Simulation summary

At the PBEsol on HSE06 geometries level, an O vacancy with added Cl (charge +1; 2.5 Å into the amorphous InGaZnO4 from the interface; nearest its centre are Cl at 0.0 Å, Zn at 2.4 Å and Ga at 2.7 Å) in a stack of a-SiO2 on a-InGaZnO4 (remark: atoms' shifts narrowly missed their lab check; one small model of the interface; includes a wider rearrangement of the stack) shows a change in O 1s binding energy on introducing the defect (initial-state model, single atom, higher in value of 2 kinds of site 3.0 Å from the defect centre) of 0.42 eV, a defect-induced initial-state O 1s CLS of a single atom at 3.2 Å from the centre of the defect of 0.36 eV, a defect-induced O 1s core-level binding energy shift (initial-state approximation, mean of 2 atoms at 3.3 Å from the defect centre, lower-valued of 2 groups there) of 0.06 eV, a defect-induced O 1s core-level binding energy shift (initial-state approximation, mean of 2 atoms at 3.3 Å from the defect centre, higher-valued of 2 groups there) of 0.41 eV, a defect-induced initial-state O 1s CLS of a single atom at 3.4 Å from the centre of the defect of 0.21 eV and a defect-induced initial-state O 1s CLS of a single atom at 3.5 Å from the centre of the defect of 0.07 eV.